RuTi (Pm-3m), Ge diffusing by the vacancy mechanism, on Ru's site, paired with a vacancy of Ru | PBEsol on r²SCAN geometries (remark: the same calculation in r2SCAN missed its lab check; an upper bound) | activation energy of diffusion at a fixed vacancy concentration: 4.00 eV